First-principles data

Al2Ga (Cmcm, No. 63) / WC / average DOS within approximately ±0.2 eV of the Fermi level 0.394 states/eV per atom